Simulation summary

We ran MACE-MPA-0 (machine-learned potential) on RbNa2CuO2 [Pnnm] and found that its formation energy per atom is -1.20 eV atom⁻¹.

When orthorhombic ordered Mg0.2Cd0.8Se0.2Te0.8 [Imm2] is calculated with LAK (remark: doubtful: it includes the strain energy of another functional's geometry), the formation energy per atom is -0.74 eV atom⁻¹.

We ran SevenNet-0 (machine-learned potential) on cubic AgPdZrMg [F-43m] and found that its formation energy per atom is -0.39 eV atom⁻¹.

We ran PET-OMat-S (machine-learned potential) on hexagonal GaZn2Cu [P63/mmc] and found that its formation energy per atom is -0.02 eV atom⁻¹.

When Sr4SbCl5 [Immm] is calculated with r²SCAN+D3(BJ)-ATM, the formation energy per atom is -2.47 eV atom⁻¹.

When monoclinic YHSSe [P21/m] is calculated with DFT (PBEsol), the formation energy per atom is -1.31 eV atom⁻¹.

We ran SevenNet-0 (machine-learned potential) on orthorhombic selenium dioxide [Ama2] (remark: doubtful: it relaxed to a cell whose proportions differ from the given one's by over 8%) and found that its formation energy per atom is -0.72 eV atom⁻¹. Experiment gives SeO2 (tetragonal, P42/mbc) a formation enthalpy of -225.4 kJ/mol (298.15 K).

When trigonal Zr2HfLi3Se6 [P-31m] is calculated with SCAN+rVV10, the formation energy per atom is -1.51 eV atom⁻¹.

We ran DFT (PBEsol) on orthorhombic Cu2TlRbI4 [I222] and found that its formation energy per atom is -0.66 eV atom⁻¹.

We ran DFT (PBEsol) on monoclinic GaLaSi [C2/m] and found that its formation energy per atom is -0.64 eV atom⁻¹.

We ran PET-OMAD-S (machine-learned potential) on CdZn4Al2 [C2/m] and found that its formation energy per atom is 0.08 eV atom⁻¹.

When Al2S2Se [Imm2] is calculated with MACE-MPA-0+D3(BJ) (machine-learned potential), the formation energy per atom is -1.02 eV atom⁻¹.